Computed values

1. Nb3Sn (111) (Pm-3n) on TiTe2 (0001) (P-3m1): r2SCAN+rVV10 interface separation energy 1.90 J/m^2, closest atomic contact across the interface 2.80 Å, interfacial contact potential -1.27 eV
2. Cu (100) (Fm-3m) on BaSiO3 (001) (P2_12_12_1): r2SCAN+rVV10 (remark: this method failed a lab check: work of separation) interface separation energy 0.685 J/m^2